Computed values

r²SCAN predicts that PtSrSe2 in P4/mbm, No. 127 has a magnetization M of 0.00 μB per atom.